β-TeO₃ (-0.8% uniaxial strain along [0001]) was studied in DD-PBE0, where its theoretical min. direct gap equals 3.279 eV. Within Hartree-Fock, chalcopyrite ZnGeAs2 (I-42d) (+1.2% biaxial strain in the (001) plane) is found to have a theoretical min. direct gap of 6.383 eV. When unstrained ZnGeAs2 (I-42d) is measured, the band gap is 1.15 eV. tetragonal KAgC₂ (P4/mmm) (-2.25% biaxial strain in the (110) plane) was studied in HSE06 hybrid DFT, where its theoretical min. direct gap equals 3.516 eV, its E_strain equals 13.19 meV per atom and its average in-plane normal stress (+ tensile, − compressive) equals -4.040 GPa. Within TASK, CuInGeS4 (I-4) is found to have a theoretical min. direct gap of 2.119 eV. LaGaSe2 (P21) (+3% biaxial strain in the (001) plane, other dimensions held) was studied in B1WC, where its theoretical min. direct gap equals 1.516 eV. trigonal HfSnS₄ (P3m1) (-0.75% biaxial strain in the (0001) plane) was studied in PBE0-1/3, where its theoretical min. direct gap equals 3.832 eV. ZnS (P3m1) (+3.6% shear strain between [0001] and [1-100]) was studied in HSE06 hybrid DFT, where its theoretical min. direct gap equals 3.346 eV. In experiments on unstrained ZnS (zincblende, F-43m), the band gap is 3.66 eV (300 K, direct). Within revPBE0, monoclinic Al₄Se₃S₃ (Cm) (+0.5% uniaxial strain along [001]) is found to have a theoretical min. direct gap of 3.249 eV. rhombohedral CsKH₂ (R3m) (on the lattice of CsRbH2) was studied in HSE06 hybrid DFT, where its theoretical min. direct gap equals 3.669 eV. trigonal B₃As₂Sb (P3m1) was studied in B3PW91, where its theoretical min. direct gap equals 2.741 eV. Within GGA-PBEsol, hexagonal CsPbCO₃F (P6̄m2) (+0.5% biaxial strain in the (0001) plane) is found to have a theoretical min. direct gap of 3.765 eV. monoclinic ScInAl₂N₄ (P2/m) (at 6 GPa) was studied in MS2, where its theoretical min. direct gap equals 2.258 eV. Within GGA-PBEsol, orthorhombic ZrF₄ (Fdd2) is found to have a theoretical min. direct gap of 6.328 eV. orthorhombic Al₅As₂Sb₃ (Imm2) was studied in GGA-PBEsol, where its theoretical min. direct gap equals 0.713 eV. Within HSE06 hybrid DFT, orthorhombic Ca₃Te₂Se (Immm) is found to have a theoretical min. direct gap of 2.977 eV, a hole effective mass m_h* harmonically averaged over directions of 0.355 m_0, a VRH shear modulus G of 27.99 GPa, a polycrystalline Young's modulus (Hill) of 68.82 GPa, a Hill-averaged Poisson ratio of 0.229 and a longitudinal sound speed in the polycrystalline material of 4.386 km s⁻¹. cubic YAlF₆ (Fm3̄m) was studied in RS-DDH, where its theoretical min. direct gap equals 12.80 eV. SrV2O6 (C2/m) was studied in DSH, where its theoretical min. direct gap equals 5.399 eV. Within TASK, CaAl2B2O7 (R32) is found to have a theoretical min. direct gap of 7.611 eV. Within revTPSS, rhombohedral MgTiN₂ (R3̄m) (at 1.5 GPa) is found to have a theoretical min. direct gap of 1.471 eV. Cd2HgS2Te (Imm2) (-1.5% biaxial strain in the (010) plane) was studied in revTPSS, where its theoretical min. direct gap equals 0.176 eV. Within DSH, monoclinic Al₂S₂IBr (Cm) (+3.6% shear strain between [010] and [100]) is found to have a theoretical min. direct gap of 4.035 eV. MgHgO2 (R-3m) (at 8 GPa) was studied in DD-r2SCANH, where its theoretical min. direct gap equals 4.069 eV. Within r2SCANh, rhombohedral RbCd₄P₂As (R3̄m) (+0.5% biaxial strain in the (0001) plane) is found to have a theoretical min. direct gap of 0.690 eV, an E_strain of 0.461 meV per atom and an average in-plane normal stress (+ tensile, − compressive) of 0.565 GPa. Within HSE06 hybrid DFT, cubic ZrFeIrIn (F4̄3m) is found to have a theoretical min. direct gap of 1.010 eV, a VRH shear modulus G of 115.6 GPa, a polycrystalline Young's modulus (Hill) of 288.8 GPa, an elastic modulus C11 of 309.4 GPa, an elastic modulus C12 of 133.3 GPa and an elastic modulus C44 of 138.7 GPa. Within MS2, tetragonal MgCu₂GeTe₄ (I4̄2m) (at 6 GPa) is found to have a theoretical min. direct gap of 0.616 eV. Within PBEsol+D3(BJ), tetragonal In₂GaAlN₄ (P4̄2m) (-3% biaxial strain in the (001) plane, other dimensions held) is found to have a theoretical min. direct gap of 0.978 eV. orthorhombic CsLi₂P (Pmmn) was studied in HSE06 hybrid DFT, where its theoretical min. direct gap equals 1.760 eV. rhombohedral Be₃Cd₂Zn₂Se₇ (R3m) was studied in r2SCAN+D4, where its theoretical min. direct gap equals 1.712 eV. Ag2InBiCl6 (R3) (on the lattice of Na2InBiCl6) was studied in DD-RSH-CAM, where its theoretical min. direct gap equals 4.668 eV. Within mBJ, zinc-blende InN (+0.8% biaxial strain in the (001) plane) is found to have a theoretical min. direct gap of 0.544 eV. In experiments on unstrained InN (zincblende, F-43m), the band gap is 0.61 eV (direct). Within evGW0@r2SCAN, CuPt-ordered GaAlAs2 (R3m) (-1.5% biaxial strain in the (0001) plane) is found to have a theoretical min. direct gap of 2.210 eV. Within rSCAN, NaMg2GaO4 (I-42m) is found to have a theoretical min. direct gap of 3.777 eV.